Simulation summary

A (101)-oriented surface of tetragonal AgNi2Zr2 (P4/mbm) (8.9 Å thick film) was studied in r2SCAN+rVV10, where its density of states within about 0.2 eV of the Fermi level equals 0.827 states/eV per atom.
Within GGA-PBEsol, a freestanding sheet of HfSHBr (remark: doubtful) is found to have an electron affinity of 4.25 eV.
Pt_Ta (site 3 of 3) in hexagonal tantalum(IV) selenide (TaSe2) (P-6m2) (25% Pt substitution) was studied in HSE06+D3(BJ), where its density of states within about 0.4 eV of the Fermi level equals 0.452 states/eV per atom.
Within PET-OMat-S (machine-learned potential), tetragonal Zn2Hg2MgTe5 (I-4m2) is found to have a volume of 33.4 Å³ per atom.
YGaSe2 (R-3m) was studied in HSE, where its lattice constant a equals 4.112 Å, its lattice constant c equals 21.81 Å, its density equals 4.939 g/cm³, its mean distance to the nearest neighbour equals 2.931 Å and its shortest distance between two atoms equals 2.869 Å.
Within r²SCAN, rhombohedral Cu2Co3 (R-3m) is found to have a formation energy of 0.09 eV per atom.
Pb_P (site 2 of 2) in orthorhombic cadmium diphosphide (CdP2) (Pna2_1) (on 1 of 16 sublattice sites) was studied in LDA (remark: doubtful: it includes the strain energy of another functional's geometry), where its substitution energy equals 1.72 eV.
rhombohedral CuK2RbCs2Sb2 (R-3m) was studied in r²SCAN, where its lattice constant a equals 6.211 Å and its lattice constant c equals 28.38 Å.